Simulation summary

Compound & Symmetry & Functional & Result \\
\hline
lanthanum nickel phosphide (LaNiP) & P-6m2 & PBEsol & ρ$_{el}$-ph (T = 300 K, lowest-resistivity direction) 39.17 μΩ cm; electrical resistivity anisotropy ratio (max/min) 2.07; 300 K nanowire resistivity for a square cross section 8 nm on a side 66.6 μΩ cm \\
intermetallic PdPtCu$_2$ & P-6m2 & PBEsol & ρ$_{el}$-ph (T = 300 K, lowest-resistivity direction) 3.02 μΩ cm; electrical resistivity anisotropy ratio (max/min) 1.76; electron-phonon resistivity at 77 K in the Ziman approximation 0.56 μΩ cm; temperature coefficient of resistivity (TCR) due to electron-phonon scattering at 300 K 0.36 % per K; Drude scattering time τ at 300 K 32.6 fs; unscreened plasma energy ħω_p calculated with the PBEsol functional 6.52 eV \\
titanium monophosphide (TiP) & P6$_3$/mmc & PBEsol & ρ$_{el}$-ph (T = 300 K, lowest-resistivity direction) 20.28 μΩ cm; electrical resistivity anisotropy ratio (max/min) 1.75; electron-phonon resistivity at 77 K in the Ziman approximation 2.67 μΩ cm; temperature coefficient of resistivity (TCR) due to electron-phonon scattering at 300 K 0.40 % per K; Drude scattering time τ at 300 K 11.3 fs; unscreened plasma energy ħω_p calculated with the PBEsol functional 3.91 eV \\
Pt2InSb & P-6m2 & PBEsol & ρ$_{el}$-ph (T = 300 K, lowest-resistivity direction) 7.75 μΩ cm; electrical resistivity anisotropy ratio (max/min) 3.08; electron-phonon resistivity at 77 K in the Ziman approximation 2.07 μΩ cm; temperature coefficient of resistivity (TCR) due to electron-phonon scattering at 300 K 0.34 % per K; Drude scattering time τ at 300 K 11.5 fs; unscreened plasma energy ħω_p calculated with the PBEsol functional 6.52 eV \\
BiPoTh & P4/nmm & r2SCAN & ρ$_{el}$-ph (T = 300 K, lowest-resistivity direction) 18.21 μΩ cm; electrical resistivity anisotropy ratio (max/min) 37.89; phonon-limited resistivity at 77 K from the Ziman formula (r2SCAN) 5.94 μΩ cm; phonon-limited temperature coefficient of resistivity α (r2SCAN, 300 K) 0.34 % per K; Drude momentum relaxation time at T = 300 K calculated with r²SCAN 11.1 fs; r2SCAN plasma frequency 4.04 eV \\
LuCo2Si2 & I4/mmm & PBEsol & ρ$_{el}$-ph (T = 300 K, lowest-resistivity direction) 9.56 μΩ cm; electrical resistivity anisotropy ratio (max/min) 1.81; 300 K nanowire resistivity for a square cross section 8 nm on a side 19.6 μΩ cm \\
intermetallic PtInSn & F-43m & PBEsol & ρ$_{el}$-ph (T = 300 K, lowest-resistivity direction) 7.80 μΩ cm; electrical resistivity anisotropy ratio (max/min) 1.00; electron-phonon resistivity at 77 K in the Ziman approximation 1.51 μΩ cm; temperature coefficient of resistivity (TCR) due to electron-phonon scattering at 300 K 0.35 % per K; Drude scattering time τ at 300 K 14.2 fs; unscreened plasma energy ħω_p calculated with the PBEsol functional 6.63 eV \\
scandium tungsten carbide (Sc$_3$WC$_4$) & I4/mmm & PBEsol & ρ$_{el}$-ph (T = 300 K, lowest-resistivity direction) 17.38 μΩ cm; electrical resistivity anisotropy ratio (max/min) 1.19; 300 K nanowire resistivity for a square cross section 8 nm on a side 30.7 μΩ cm \\
thorium magnesium germanide (ThMgGe) & I4/mmm & PBEsol & ρ$_{el}$-ph (T = 300 K, lowest-resistivity direction) 15.10 μΩ cm; electrical resistivity anisotropy ratio (max/min) 2.97; electron-phonon resistivity at 77 K in the Ziman approximation 3.35 μΩ cm; temperature coefficient of resistivity (TCR) due to electron-phonon scattering at 300 K 0.36 % per K; Drude scattering time τ at 300 K 20.6 fs; unscreened plasma energy ħω_p calculated with the PBEsol functional 3.50 eV \\
cobalt palladium arsenide (CoPdAs) & P4/nmm & PBEsol & ρ$_{el}$-ph (T = 300 K, lowest-resistivity direction) 18.88 μΩ cm; electrical resistivity anisotropy ratio (max/min) 1.49; electron-phonon resistivity at 77 K in the Ziman approximation 4.08 μΩ cm; temperature coefficient of resistivity (TCR) due to electron-phonon scattering at 300 K 0.35 % per K; Drude scattering time τ at 300 K 30.6 fs; unscreened plasma energy ħω_p calculated with the PBEsol functional 2.75 eV \\
intermetallic NiIrZn$_2$ & Fm-3m & PBEsol & ρ$_{el}$-ph (T = 300 K, lowest-resistivity direction) 4.35 μΩ cm; electrical resistivity anisotropy ratio (max/min) 1.00; electron-phonon resistivity at 77 K in the Ziman approximation 0.81 μΩ cm; temperature coefficient of resistivity (TCR) due to electron-phonon scattering at 300 K 0.35 % per K; Drude scattering time τ at 300 K 35.6 fs; unscreened plasma energy ħω_p calculated with the PBEsol functional 5.62 eV \\
intermetallic AcPd$_3$ & Pm-3m & PBEsol & ρ$_{el}$-ph (T = 300 K, lowest-resistivity direction) 6.60 μΩ cm; electrical resistivity anisotropy ratio (max/min) 1.00; electron-phonon resistivity at 77 K in the Ziman approximation 1.34 μΩ cm; temperature coefficient of resistivity (TCR) due to electron-phonon scattering at 300 K 0.345 % per K; Drude scattering time τ at 300 K 33.3 fs; unscreened plasma energy ħω_p calculated with the PBEsol functional 4.72 eV \\
ordered Ga$_{0.5}$Al$_{0.5}$ & Cmc2$_1$ & r2SCAN & ρ$_{el}$-ph (T = 300 K, lowest-resistivity direction) 9.25 μΩ cm; electrical resistivity anisotropy ratio (max/min) 7.30; phonon-limited resistivity at 77 K from the Ziman formula (r2SCAN) 2.54 μΩ cm; phonon-limited temperature coefficient of resistivity α (r2SCAN, 300 K) 0.37 % per K; Drude momentum relaxation time at T = 300 K calculated with r²SCAN 14.9 fs; r2SCAN plasma frequency 4.51 eV \\
scandium titanium boride (ScTiB$_4$) & P6/mmm & PBEsol & ρ$_{el}$-ph (T = 300 K, lowest-resistivity direction) 6.12 μΩ cm; electrical resistivity anisotropy ratio (max/min) 1.22; electron-phonon resistivity at 77 K in the Ziman approximation 0.14 μΩ cm; temperature coefficient of resistivity (TCR) due to electron-phonon scattering at 300 K 0.56 % per K; Drude scattering time τ at 300 K 26.6 fs; unscreened plasma energy ħω_p calculated with the PBEsol functional 5.31 eV \\
yttrium iridium carbide (YIrC$_2$) & Amm2 & PBEsol & ρ$_{el}$-ph (T = 300 K, lowest-resistivity direction) 20.34 μΩ cm; electrical resistivity anisotropy ratio (max/min) 3.32; electron-phonon resistivity at 77 K in the Ziman approximation 4.68 μΩ cm; temperature coefficient of resistivity (TCR) due to electron-phonon scattering at 300 K 0.41 % per K; Drude scattering time τ at 300 K 12.8 fs; unscreened plasma energy ħω_p calculated with the PBEsol functional 3.25 eV \\
barium ruthenium iridium arsenide (BaRuIrAs$_2$) & I-4m2 & PBEsol & ρ$_{el}$-ph (T = 300 K, lowest-resistivity direction) 40.45 μΩ cm; electrical resistivity anisotropy ratio (max/min) 1.64; electron-phonon resistivity at 77 K in the Ziman approximation 8.76 μΩ cm; temperature coefficient of resistivity (TCR) due to electron-phonon scattering at 300 K 0.35 % per K; Drude scattering time τ at 300 K 9.2 fs; unscreened plasma energy ħω_p calculated with the PBEsol functional 3.38 eV \\
dimolybdenum nitride (Mo$_2$N) & P6$_3$/mmc & PBEsol & ρ$_{el}$-ph (T = 300 K, lowest-resistivity direction) 24.79 μΩ cm; electrical resistivity anisotropy ratio (max/min) 1.16; electron-phonon resistivity at 77 K in the Ziman approximation 2.83 μΩ cm; temperature coefficient of resistivity (TCR) due to electron-phonon scattering at 300 K 0.40 % per K; Drude scattering time τ at 300 K 6.0 fs; unscreened plasma energy ħω_p calculated with the PBEsol functional 5.47 eV \\
Mo$_3$P$_2$Si & P-62m & r2SCAN & ρ$_{el}$-ph (T = 300 K, lowest-resistivity direction) 13.33 μΩ cm; electrical resistivity anisotropy ratio (max/min) 1.97; phonon-limited resistivity at 77 K from the Ziman formula (r2SCAN) 1.89 μΩ cm; phonon-limited temperature coefficient of resistivity α (r2SCAN, 300 K) 0.41 % per K; Drude momentum relaxation time at T = 300 K calculated with r²SCAN 12.1 fs; r2SCAN plasma frequency 4.51 eV \\
intermetallic Li$_2$PtAl & F-43m & PBEsol & ρ$_{el}$-ph (T = 300 K, lowest-resistivity direction) 7.14 μΩ cm; electrical resistivity anisotropy ratio (max/min) 1.00; electron-phonon resistivity at 77 K in the Ziman approximation 1.03 μΩ cm; temperature coefficient of resistivity (TCR) due to electron-phonon scattering at 300 K 0.39 % per K; Drude scattering time τ at 300 K 12.5 fs; unscreened plasma energy ħω_p calculated with the PBEsol functional 7.40 eV \\
LaMgPd & P-62m & PBEsol & ρ$_{el}$-ph (T = 300 K, lowest-resistivity direction) 43.87 μΩ cm; electrical resistivity anisotropy ratio (max/min) 1.59; electron-phonon resistivity at 77 K in the Ziman approximation 11.98 μΩ cm; temperature coefficient of resistivity (TCR) due to electron-phonon scattering at 300 K 0.35 % per K; Drude scattering time τ at 300 K 9.3 fs; unscreened plasma energy ħω_p calculated with the PBEsol functional 3.00 eV \\
barium copper rhodium nitride (Ba$_2$CuRhN$_2$) & Pmmm & PBEsol & ρ$_{el}$-ph (T = 300 K, lowest-resistivity direction) 5.71 μΩ cm; electrical resistivity anisotropy ratio (max/min) 40.32; electron-phonon resistivity at 77 K in the Ziman approximation 2.44 μΩ cm; temperature coefficient of resistivity (TCR) due to electron-phonon scattering at 300 K 0.403 % per K; Drude scattering time τ at 300 K 27.4 fs; unscreened plasma energy ħω_p calculated with the PBEsol functional 3.42 eV \\
La2Cu2I & P-6m2 & r2SCAN & ρ$_{el}$-ph (T = 300 K, lowest-resistivity direction) 60.31 μΩ cm \\
PSiW$_2$ & P-6m2 & PBEsol & ρ$_{el}$-ph (T = 300 K, lowest-resistivity direction) 12.38 μΩ cm; electrical resistivity anisotropy ratio (max/min) 1.42; 300 K nanowire resistivity for a square cross section 8 nm on a side 23.0 μΩ cm \\
yttrium cobalt boride (YCo$_2$B$_2$) & I4/mmm & PBEsol & ρ$_{el}$-ph (T = 300 K, lowest-resistivity direction) 8.10 μΩ cm; electrical resistivity anisotropy ratio (max/min) 1.76; 300 K nanowire resistivity for a square cross section 8 nm on a side 18.3 μΩ cm \\
A15 Nb$_3$Sb & - & PBEsol & ρ$_{el}$-ph (T = 300 K, lowest-resistivity direction) 64.85 μΩ cm; electrical resistivity anisotropy ratio (max/min) 1.00; electron-phonon resistivity at 77 K in the Ziman approximation 8.46 μΩ cm; temperature coefficient of resistivity (TCR) due to electron-phonon scattering at 300 K 0.37 % per K; Drude scattering time τ at 300 K 13.3 fs; unscreened plasma energy ħω_p calculated with the PBEsol functional 2.38 eV \\
BaAuSi & P-6m2 & r2SCAN & ρ$_{el}$-ph (T = 300 K, lowest-resistivity direction) 27.07 μΩ cm; electrical resistivity anisotropy ratio (max/min) 13.79; phonon-limited resistivity at 77 K from the Ziman formula (r2SCAN) 7.05 μΩ cm; phonon-limited temperature coefficient of resistivity α (r2SCAN, 300 K) 0.356 % per K; Drude momentum relaxation time at T = 300 K calculated with r²SCAN 6.3 fs; r2SCAN plasma frequency 4.46 eV \\
Rh$_2$SbTe$_2$ & P6$_3$/mmc & r2SCAN & ρ$_{el}$-ph (T = 300 K, lowest-resistivity direction) 27.99 μΩ cm; electrical resistivity anisotropy ratio (max/min) 2.47; phonon-limited resistivity at 77 K from the Ziman formula (r2SCAN) 6.93 μΩ cm; phonon-limited temperature coefficient of resistivity α (r2SCAN, 300 K) 0.348 % per K; Drude momentum relaxation time at T = 300 K calculated with r²SCAN 7.9 fs; r2SCAN plasma frequency 4.21 eV \\
Tb3InN & Pm-3m & PBEsol & ρ$_{el}$-ph (T = 300 K, lowest-resistivity direction) 24.05 μΩ cm; electrical resistivity anisotropy ratio (max/min) 1.00; electron-phonon resistivity at 77 K in the Ziman approximation 3.87 μΩ cm; temperature coefficient of resistivity (TCR) due to electron-phonon scattering at 300 K 0.38 % per K; Drude scattering time τ at 300 K 18.7 fs; unscreened plasma energy ħω_p calculated with the PBEsol functional 3.30 eV \\
sodium strontium silver arsenide (NaSrAg$_2$As$_2$) & P-3m1 & r2SCAN & ρ$_{el}$-ph (T = 300 K, lowest-resistivity direction) 16.53 μΩ cm; electrical resistivity anisotropy ratio (max/min) 26.60; phonon-limited resistivity at 77 K from the Ziman formula (r2SCAN) 4.64 μΩ cm; phonon-limited temperature coefficient of resistivity α (r2SCAN, 300 K) 0.351 % per K; Drude momentum relaxation time at T = 300 K calculated with r²SCAN 16.0 fs; r2SCAN plasma frequency 3.55 eV \\
shandite-type Pb$_2$Pd$_3$Se$_2$ & - & PBEsol & ρ$_{el}$-ph (T = 300 K, lowest-resistivity direction) 89.01 μΩ cm; electrical resistivity anisotropy ratio (max/min) 1.33; electron-phonon resistivity at 77 K in the Ziman approximation 23.14 μΩ cm; temperature coefficient of resistivity (TCR) due to electron-phonon scattering at 300 K 0.34 % per K; Drude scattering time τ at 300 K 7.5 fs; unscreened plasma energy ħω_p calculated with the PBEsol functional 2.47 eV \\
intermetallic Pt$_2$CuZn & Fm-3m & PBEsol & ρ$_{el}$-ph (T = 300 K, lowest-resistivity direction) 2.50 μΩ cm; electrical resistivity anisotropy ratio (max/min) 1.00; electron-phonon resistivity at 77 K in the Ziman approximation 0.47 μΩ cm; temperature coefficient of resistivity (TCR) due to electron-phonon scattering at 300 K 0.351 % per K; Drude scattering time τ at 300 K 58.9 fs; unscreened plasma energy ħω_p calculated with the PBEsol functional 5.77 eV \\
HfSiSe & P4/nmm & PBEsol & ρ$_{el}$-ph (T = 300 K, lowest-resistivity direction) 13.78 μΩ cm; electrical resistivity anisotropy ratio (max/min) 3.31; electron-phonon resistivity at 77 K in the Ziman approximation 2.17 μΩ cm; temperature coefficient of resistivity (TCR) due to electron-phonon scattering at 300 K 0.39 % per K; Drude scattering time τ at 300 K 31.6 fs; unscreened plasma energy ħω_p calculated with the PBEsol functional 2.94 eV \\